Simulation summary

Ag2GaIO6 (space group No. 148), (10-11) surface plane / r²SCAN+rVV10 / surface energy: 0.90 J/m²